Computed values

## Fe1 Ta1 Ti1 (Imma)
PET-OMat-S (machine-learned potential) results
K0: 174 GPa

## La2Ni (C2/m), (110) surface, 3.5 Å film
HSE results
average DOS within approximately ±0.2 eV of the Fermi level: 0.807 states/eV per atom

## Hf2Ge (I4/mcm), La substituting for Hf, 1 in 16
r²SCAN results
average DOS within approximately ±0.4 eV of the Fermi level: 0.455 states/eV per atom

## Pt6SiGe (I-42m)
HSE results
Pt3Ge–Pt3Si mixing energy (I4/mcm endmembers as reference): 2.011 meV atom⁻¹

## Al4 As2 Ga1 Sb3 (I-4m2), (100)-oriented surface, film 8.4 angstroms in thickness
GGA-PBEsol results
surface energy: 0.64 J m⁻²

## Cu2 In3 Y3 (P31m), neutral indium-site vacancy (V_In), 24-atom supercell, referenced to the pure elements
GGA-PBEsol results
E_f: 1.98 eV

## L21 NbCo2Al, niobium-site scandium (Sc_Nb), 1 in every 8 substituted
r2SCAN+rVV10 results
average DOS within approximately ±0.4 eV of the Fermi level: 0.315 states/eV per atom
electron spin polarization in an energy window around EF: 83.50 %
cell spin magnetic moment: 14 μ_B
highest spin moment of any atom: 1.138 μ_B

## S2 Ta1 Te2 Zr1 (P3m1)
rVV10 results
average DOS within approximately ±0.4 eV of the Fermi level: 0.508 states/eV per atom